First-principles data

Q: What does r2SCAN give for La2MnRh3As4 (No. 115)?
A: The electric field gradient Vzz at La is -1.07 ×10²¹ V/m², the asymmetry parameter of the electric field gradient at La is 0.14, the La NQCC (absolute value) is 5.31 MHz, the highest nuclear quadrupole resonance frequency of lanthanum is 1.14 MHz, the electric field gradient Vzz at Mn is -0.27 ×10²¹ V/m² and the asymmetry parameter of the electric field gradient at Mn is 0.92.

Q: What does r2SCAN+rVV10 give for LiTl3Pa2Se6 (No. 12)?
A: The mean Li Bader volume is 4.3 Å³, the mean Tl Bader volume is 30.8 Å³, the mean Pa Bader volume is 21.7 Å³ and the mean Se Bader volume is 34.4 Å³.

Task: estimate the r2SCAN result for Ca2Pd3InGa4 (No. 115).
Answer: first-neighbor distance r(Pd–Ga) 2.47 Å, first-neighbor distance r(In–Ga) 2.68 Å and first-neighbor distance r(Ca–Ga) 3.22 Å

Task: estimate the r2SCAN result for CeHPo (No. 187).
Answer: magnetic moment per atom 0.00 μ_B/atom